According to GLLB-SC, CS2 in P42/mnm has a calculated band gap of 4.80 eV.
At the MACE-MPA-0 (machine-learned potential) level, Fe2CoGe in F-43m (remark: without LO-TO splitting) shows a highest zone-center phonon frequency of 239 cm⁻¹.
According to Stillinger-Weber (force field), ordered Cd0.4Zn0.6S0.4Te0.6 in R3m ((0001) in-plane biaxial strain of +2%) has a volume of 27.4 Å³ per atom.
According to rVV10, oxammite (C2H10N2O5) (4 GPa) (remark: without LO-TO splitting) has a highest zone-center phonon frequency of 3200 cm⁻¹.